formula & space group & system & functional & remark & result \\
\hline
AuAg8 & I4/mmm & +1% biaxial strain in the (001) plane & OFR2 & - & density of states N(E) averaged over approximately E$_{F}$ ± 0.2 eV 0.266 states/eV per atom \\
tetragonal SrEuAu$_{4}$Sn$_{4}$ & P4mm, #99 & - & r2SCAN & doubtful & density of states N(E) averaged over approximately E$_{F}$ ± 0.2 eV 0.662 states/eV per atom \\
delta-tungsten mononitride & - & +1.5% uniaxial strain along [0001] & TPSS & - & density of states N(E) averaged over approximately E$_{F}$ ± 0.2 eV 0.526 states/eV per atom; mean Fermi speed 7.063 10⁵ m/s \\
monoclinic RhAg$_{2}$Cu$_{2}$Al$_{5}$ & Cm, #8 & - & r²SCAN+rVV10 & - & density of states N(E) averaged over approximately E$_{F}$ ± 0.2 eV 0.259 states/eV per atom \\
monoclinic AuAgBr$_{5}$ & C2/m, #12 & -0.8% biaxial strain in the (100) plane & HSE06+D3(BJ) & doubtful: the k-mesh, or the interpolation on it, may be too coarse & density of states N(E) averaged over approximately E$_{F}$ ± 0.2 eV 0.066 states/eV per atom \\
Sr2PdCd & P4/mmm & - & vdW-DF2 & - & density of states N(E) averaged over approximately E$_{F}$ ± 0.2 eV 0.634 states/eV per atom; polycrystalline shear modulus in the Voigt-Reuss-Hill approximation 14.44 GPa; Young's modulus E in the Hill approximation 37.34 GPa; elastic modulus C$_{11}$ 52.96 GPa; elastic modulus C$_{12}$ 19.37 GPa; elastic modulus C$_{13}$ 20.66 GPa \\
La4SbP2Se & P2/m & on the lattice of La4AsP2Se & HSE06 & - & density of states N(E) averaged over approximately E$_{F}$ ± 0.2 eV 0.246 states/eV per atom \\
B2 InLa & - & - & rVV10 & - & density of states N(E) averaged over approximately E$_{F}$ ± 0.2 eV 0.614 states/eV per atom; mean Fermi speed 3.288 10⁵ m/s; polycrystalline shear modulus in the Voigt-Reuss-Hill approximation 20.57 GPa; Young's modulus E in the Hill approximation 54.36 GPa; elastic modulus C$_{11}$ 61.81 GPa; elastic modulus C$_{12}$ 45.11 GPa \\
tetragonal TaV$_{7}$ & I4/mmm, #139 & at 4 GPa & HISS & - & density of states N(E) averaged over approximately E$_{F}$ ± 0.2 eV 1.065 states/eV per atom \\
L12 Pt$_{3}$Al & - & +2% biaxial strain in the (111) plane, other dimensions held & LDA & - & density of states N(E) averaged over approximately E$_{F}$ ± 0.2 eV 0.714 states/eV per atom; mean Fermi speed 3.724 10⁵ m/s \\
hexagonal Ti$_{4}$GeC$_{2}$Se & P$\bar{6}$m2, #187 & - & r2SCAN & - & density of states N(E) averaged over approximately E$_{F}$ ± 0.2 eV 0.401 states/eV per atom \\
orthorhombic Ca$_{2}$HfTi$_{3}$Ir$_{4}$ & C222, #21 & on the lattice of Ca2HfZr3Ir4 & r2SCAN & - & density of states N(E) averaged over approximately E$_{F}$ ± 0.2 eV 0.845 states/eV per atom \\
rhombohedral Na$_{2}$TaBiS$_{6}$ & R$\bar{3}$, #148 & - & PBEsol & - & density of states N(E) averaged over approximately E$_{F}$ ± 0.2 eV 0.602 states/eV per atom \\
W2MoCo3 & Pmm2 & +2.4% biaxial strain in the (010) plane & r2SCAN & - & density of states N(E) averaged over approximately E$_{F}$ ± 0.2 eV 1.150 states/eV per atom; average in-plane stress (tensile positive) 5.386 GPa \\
tetragonal Ta$_{5}$Mn$_{4}$Fe & P4/mmm, #123 & at 16 GPa & TPSS & - & density of states N(E) averaged over approximately E$_{F}$ ± 0.2 eV 0.363 states/eV per atom; spin polarisation in the vicinity of the Fermi level 39.18 %; largest on-site spin moment 0.822 Bohr magnetons \\
tetragonal TiMo$_{5}$Al$_{2}$ & P$\bar{4}$m2, #115 & - & PBEsol & - & density of states N(E) averaged over approximately E$_{F}$ ± 0.2 eV 0.548 states/eV per atom; polycrystalline shear modulus in the Voigt-Reuss-Hill approximation 115.3 GPa; Young's modulus E in the Hill approximation 294.2 GPa; elastic modulus C$_{11}$ 424.9 GPa; elastic modulus C$_{12}$ 118.8 GPa; elastic modulus C$_{13}$ 120.5 GPa \\
trigonal AlSbSiS & P3m1, #156 & on the lattice of AlAsSiS & rev-vdW-DF2 & - & density of states N(E) averaged over approximately E$_{F}$ ± 0.2 eV 0.157 states/eV per atom; mean Fermi speed 4.711 10⁵ m/s \\
tetragonal Mo$_{2}$Co & I4/mcm, #140 & - & HSE06 & - & density of states N(E) averaged over approximately E$_{F}$ ± 0.2 eV 0.736 states/eV per atom; polycrystalline shear modulus in the Voigt-Reuss-Hill approximation 124.1 GPa; Young's modulus E in the Hill approximation 326.2 GPa; elastic modulus C$_{11}$ 473.1 GPa; elastic modulus C$_{12}$ 235.3 GPa; elastic modulus C$_{13}$ 189.4 GPa \\
rhombohedral Sc$_{4}$AgNi$_{2}$Hg & R$\bar{3}$m, #166 & - & HISS & - & density of states N(E) averaged over approximately E$_{F}$ ± 0.2 eV 0.475 states/eV per atom \\
orthorhombic LuNiAl$_{2}$ & Cmcm, #63 & - & PBEsol & - & density of states N(E) averaged over approximately E$_{F}$ ± 0.2 eV 0.434 states/eV per atom \\
Zr3Rh2Ga4 & P-6 & at 4 GPa & r²SCAN+SOC & - & density of states N(E) averaged over approximately E$_{F}$ ± 0.2 eV 0.325 states/eV per atom \\
ε-Cu3Sn & Pmmn & -1.2% uniaxial strain along [010] & PBEsol & - & density of states N(E) averaged over approximately E$_{F}$ ± 0.2 eV 0.270 states/eV per atom; strain energy per atom 0.525 meV/atom; σ$_{uniaxial}$ (tensile > 0) -1.115 GPa \\
tetragonal AmOCl (americium(III) oxychloride) & P4/nmm, #129 & +0.75% uniaxial strain along [110] & mBEEF & doubtful & density of states N(E) averaged over approximately E$_{F}$ ± 0.2 eV 1.484 states/eV per atom; spin polarisation in the vicinity of the Fermi level 100 % \\
ScPd2Ga4 & R-3m & - & r²SCAN+rVV10 & - & density of states N(E) averaged over approximately E$_{F}$ ± 0.2 eV 0.313 states/eV per atom \\
tetragonal SrVNiAs$_{2}$ & I$\bar{4}$m2, #119 & - & HSE06 & - & density of states N(E) averaged over approximately E$_{F}$ ± 0.2 eV 0.183 states/eV per atom; spin polarisation in the vicinity of the Fermi level 30.63 %; largest on-site spin moment 1.867 Bohr magnetons \\
MnP-type WP & Pnma & +5.4% shear strain between [001] and [100] & LAK & - & density of states N(E) averaged over approximately E$_{F}$ ± 0.2 eV 0.350 states/eV per atom \\
rhombohedral Ti$_{2}$S$_{3}$ (titanium sesquisulfide) & R$\bar{3}$, #148 & +3% uniaxial strain along [11-20], other dimensions held & PBEsol & - & density of states N(E) averaged over approximately E$_{F}$ ± 0.2 eV 0.608 states/eV per atom; strain energy per atom 7.774 meV/atom; σ$_{uniaxial}$ (tensile > 0) 4.640 GPa \\
CdSn2Se3 & I4/mmm & - & HSE06 & - & density of states N(E) averaged over approximately E$_{F}$ ± 0.2 eV 0.044 states/eV per atom \\
tetragonal MoRu$_{4}$Ge$_{3}$ & I4/mmm, #139 & - & LDA & - & density of states N(E) averaged over approximately E$_{F}$ ± 0.2 eV 0.988 states/eV per atom; largest on-site spin moment 0.710 Bohr magnetons \\
orthorhombic La$_{3}$Cu & Cmcm, #63 & - & r2SCAN & - & density of states N(E) averaged over approximately E$_{F}$ ± 0.2 eV 1.096 states/eV per atom \\
tetragonal Hf$_{2}$MoGe$_{2}$ & P4/mbm, #127 & - & r²SCAN+SOC & - & density of states N(E) averaged over approximately E$_{F}$ ± 0.2 eV 0.255 states/eV per atom \\
Zr5Al2C3 & R-3m & - & LDA & - & density of states N(E) averaged over approximately E$_{F}$ ± 0.2 eV 0.301 states/eV per atom \\